Crystal, Symmetry, Case, Theory, Remark, Substitution energy [eV]
marcasite-type ruthenium dinitride, -, "point defect Cd_Ru, 1 in 8", LDA, doubtful: it includes the strain energy of another functional's geometry, 1.94
W₃Si₅C₈, Pm, "point defect P_C (site 7 of 8), 1 in 16", PBEsol, -, -0.05
TaCo₄Al₃, I4/mmm, "point defect Zn_Al (site 2 of 2), 1 in 12", PBEsol, doubtful, 1.02
Ti₂Ge, P4/nmm, "point defect Zr_Ti (5-fold site), 1 in 16", r²SCAN, -, -0.35